{"compound": "ZnSb2O6", "space_group": "P42/mnm", "experiment": "density 6.64 g/cm³ (ordonezite)", "method": "r2SCAN+rVV10", "density [g/cm³]": 6.65, "energy above competing phases [meV/atom]": -118, "cohesive energy [eV/atom]": 4.38}
{"compound": "tetragonal TiMoB2O8", "space_group": "I-4m2, #119", "method": "DFT-r2SCAN", "remark": "without LO-TO splitting", "top optical phonon [cm-1]": 1015}